Simulation summary

## Nb2VSe2S4 in P3m1
r2SCAN+rVV10 results
worst-axis ρ_0λ: 645 ×10⁻¹⁶ Ω m²
degree of transport spin polarisation: 25 %

## Sr3Ni4In2 in C2/m
r2SCAN meta-GGA results
worst-axis ρ_0λ: 41.0 ×10⁻¹⁶ Ω m²

## VCoPt3 in C2/c
r2SCAN meta-GGA results
worst-axis ρ_0λ: 32.9 ×10⁻¹⁶ Ω m²

## CaMg14Sb in Amm2
r2SCAN meta-GGA results
worst-axis ρ_0λ: 22.9 ×10⁻¹⁶ Ω m²

## CaLa2Ga in Cmcm
r2SCAN meta-GGA results
worst-axis ρ_0λ: 82.6 ×10⁻¹⁶ Ω m²

## Sr2IrPd3Ga4 in P-4m2
r2SCAN meta-GGA results
worst-axis ρ_0λ: 28.9 ×10⁻¹⁶ Ω m²

## SrIrAl2 in R-3m
r2SCAN meta-GGA results
worst-axis ρ_0λ: 209 ×10⁻¹⁶ Ω m²

## Cu2ZnMnTe4 in I-42m
r2SCAN+rVV10 results
worst-axis ρ_0λ: 31.3 ×10⁻¹⁶ Ω m²
degree of transport spin polarisation: 91 %

## Y5In in P4/mmm
r2SCAN meta-GGA results
worst-axis ρ_0λ: 130 ×10⁻¹⁶ Ω m²

## NbCu2 in P6/mmm
r2SCAN meta-GGA results
worst-axis ρ_0λ: 31.8 ×10⁻¹⁶ Ω m²

## VNi2Pt5 in Pbam
r2SCAN meta-GGA results
worst-axis ρ_0λ: 17.7 ×10⁻¹⁶ Ω m²
degree of transport spin polarisation: 5 %

## WFe4Ge in Imma
r2SCAN meta-GGA results
worst-axis ρ_0λ: 35.4 ×10⁻¹⁶ Ω m²

## PaCu2Sn in P63/mmc
r2SCAN meta-GGA results
worst-axis ρ_0λ: 91.8 ×10⁻¹⁶ Ω m²

## CuAu6Al3 in P21/m
r2SCAN meta-GGA results
worst-axis ρ_0λ: 19.8 ×10⁻¹⁶ Ω m²

## Ba5Zn4In in P4/mmm
r2SCAN meta-GGA results
worst-axis ρ_0λ: 23.9 ×10⁻¹⁶ Ω m²

## Ba2Au2In3 in C2/m
r2SCAN meta-GGA results
worst-axis ρ_0λ: 29.2 ×10⁻¹⁶ Ω m²

## AuNbS2 in P63/mmc
r2SCAN meta-GGA results
worst-axis ρ_0λ: 678 ×10⁻¹⁶ Ω m²

## Sc3RuCu2 in P4/mmm
r2SCAN meta-GGA results
worst-axis ρ_0λ: 10.8 ×10⁻¹⁶ Ω m²

## Ni3Au2Ga2 in R-3m
r2SCAN meta-GGA results
worst-axis ρ_0λ: 9.89 ×10⁻¹⁶ Ω m²

## SrMg11Rh in C2/m
r2SCAN meta-GGA results
worst-axis ρ_0λ: 20.1 ×10⁻¹⁶ Ω m²

## Sc4RhPt2 in R-3m
r2SCAN meta-GGA results
worst-axis ρ_0λ: 21.1 ×10⁻¹⁶ Ω m²

## Hf3TaC2As2 in P3m1
r2SCAN meta-GGA results
worst-axis ρ_0λ: 27.5 ×10⁻¹⁶ Ω m²

## Hf2Cu7 in C2/m
r2SCAN meta-GGA results
worst-axis ρ_0λ: 19.0 ×10⁻¹⁶ Ω m²

## Ca3ScZn4 in P4/mmm
r2SCAN meta-GGA results
worst-axis ρ_0λ: 26.3 ×10⁻¹⁶ Ω m²